DFT results

CTa (P6_3mc), (11-20) facet, 5.1 Å thick film
functional: DFT (PBE)
surface energy: 2.02 J/m2
experiment: CTa (phase not stated): mean surface energy = 1.29 J/m² (1373 K)

CoPt (R-3m), (11-20) surface, 5.3 Å film
functional: DFT-LDA
surface energy: 2.57 J/m2

ClV2 (C222), (0 0 1) facet, 23.0 Å thick film
functional: DFT (PBE)
surface energy: 3.84 J/m2

AsGaIn2P2 (Cc), (0 1 0) facet, 18.5 Å thick film
functional: r2SCAN+D3(BJ)
surface energy: 0.84 J/m2

LiGe2N3 (Cmc21), (110) surface, 4.8 Å film
functional: PET-MAD-S 1.6 (machine-learned potential)
surface energy: 1.49 J/m2

ordered In0.25Al0.75P (P3m1), (11-20) facet, 9.9 Å thick film
functional: PET-OMAD-S (machine-learned potential)
surface energy: 0.81 J/m2

In (Im-3m), (0 0 1) facet, 9.3 Å thick film
functional: r2SCAN meta-GGA
surface energy: 0.40 J/m2
experiment: In (phase not stated): mean surface energy = 0.674 J/m² (high temperature, printed temperature unit doubtful)

Al2GaSb3 (P3m1), (11-20) facet, 4.4 Å thick film
functional: DFT (PBE)
remark: doubtful: it includes the strain energy of another functional's geometry
surface energy: 0.42 J/m2

Co (Fd-3m), (111) surface, 9.4 Å film
functional: DFT (PBEsol)
surface energy: 2.81 J/m2
experiment: Co (Fm-3m): mean surface energy = 2.282 J/m² (high temperature, near melting point)

Fe3Co2Pd (Cmmm), (100) surface, 6.0 Å film
functional: MACE-MPA-0 (machine-learned potential)
surface energy: 1.87 J/m2

In5P3As2 (Cm), (010) surface, 4.3 Å film
functional: DFT (PBE)
surface energy: 0.42 J/m2

AsIn3Sb2 (Imm2), (0 1 0) facet, 6.8 Å thick film
functional: PBE+D4
remark: doubtful: it includes the strain energy of another functional's geometry
surface energy: 0.58 J/m2

InSb (Pmmn), (010) surface, 12.2 Å film
functional: DFT-LDA
remark: doubtful
surface energy: 0.41 J/m2

ordered Hf0.5Ti0.5O2 (P2_1/m), (0 1 0) facet, 7.3 Å thick film
functional: MACE-MPA-0 (machine-learned potential)
surface energy: 0.51 J/m2

O6SnSr2Ti (I4/m), (1 0 0) facet, 5.6 Å thick film
functional: PBEsol+U
remark: doubtful: it includes the strain energy of another functional's geometry
surface energy: 1.18 J/m2

rutile GeO2 (P42/mnm), (100) surface, 9.0 Å film
functional: LAK
remark: doubtful: it includes the strain energy of another functional's geometry
surface energy: 1.24 J/m2

anticotunnite Na2S, (0 0 1) facet, 8.3 Å thick film
functional: PET-OMat-S (machine-learned potential)
surface energy: 0.35 J/m2

C40 HfSn2, (0001) facet, 12.6 Å thick film
functional: DFT (PBE)
remark: doubtful: it includes the strain energy of another functional's geometry
surface energy: 1.14 J/m2

hcp Ru (P63/mmc), (10-10) surface, 9.4 Å film
functional: EAM (force field)
surface energy: 2.93 J/m2

InAlAs2 (P3m1), (11-20) surface, 6.2 Å film
functional: DFT (PBEsol)
surface energy: 0.61 J/m2

beta-As2BaZn2 (I4/mmm), (1 0 1) facet, 7.8 Å thick film
functional: r2SCAN meta-GGA
remark: doubtful: it includes the strain energy of another functional's geometry
surface energy: 0.62 J/m2

Heusler Co2GaMn (Fm-3m), (1 1 0) facet, 8.0 Å thick film
functional: DFT (PBEsol)
surface energy: 2.48 J/m2

CoFe (R-3m), (11-20) surface, 6.3 Å film
functional: EAM (force field)
surface energy: 2.02 J/m2

N3NbTi2 (I4/mmm), (0 0 1) facet, 6.4 Å thick film
functional: rVV10
remark: doubtful: it includes the strain energy of another functional's geometry
surface energy: 1.64 J/m2

Pd2Ni3 (C2/m), (100) surface, 3.7 Å film
functional: DFT (PBEsol)
remark: doubtful: it includes the strain energy of another functional's geometry
surface energy: 2.25 J/m2

Hf2MgO5 (Cmcm), (0 0 1) facet, 10.4 Å thick film
functional: DFT-LDA
remark: doubtful: it includes the strain energy of another functional's geometry
surface energy: 2.13 J/m2

InN3Sc2 (Immm), (0 1 0) facet, 9.1 Å thick film
functional: DFT (PBEsol)
surface energy: 1.11 J/m2

AlCoFeNi (P4mm), (1 1 0) facet, 8.1 Å thick film
functional: DFT (PBEsol)
surface energy: 2.00 J/m2

Ge2Pd2Sr (I4/mmm), (1 0 0) facet, 4.4 Å thick film
functional: optB88-vdW
remark: doubtful: it includes the strain energy of another functional's geometry
surface energy: 0.97 J/m2

GePdTi (P-62m), (10-10) facet, 15.1 Å thick film
functional: DFT (PBE)
remark: doubtful: it includes the strain energy of another functional's geometry
surface energy: 1.71 J/m2

Cu, (1 1 0) facet, 6.3 Å thick film
functional: WC
remark: doubtful: it includes the strain energy of another functional's geometry
surface energy: 1.89 J/m2
experiment: Cu (Fm-3m): mean surface energy = 1.78 J/m²

ordered Ga0.2Al0.8As (I-4), (1 0 0) facet, 4.5 Å thick film
functional: r2SCAN meta-GGA
remark: doubtful: it includes the strain energy of another functional's geometry
surface energy: 1.45 J/m2